formula; symmetry; system; functional; ionization energy [eV]
MgB7 (magnesium heptaboride); Imma, orthorhombic; (110) facet, top layer a half layer of B, then B, from the bulk band edges; HSE06 hybrid DFT; 5.44
Ba2Hf3O8; C2/m, monoclinic; (110) facet, top layer O, then O and Ba, from the bulk band edges; HSE06 hybrid DFT; 6.20
CdBeTe2; I-42d, tetragonal; (110) facet, top layer Te, then CdBe, from the bulk band edges; HSE06 hybrid DFT; 5.69
La2OSeF2; R-3m, rhombohedral; (10-17) facet, top layer F, then O, from the bulk band edges; r2SCAN meta-GGA; 5.38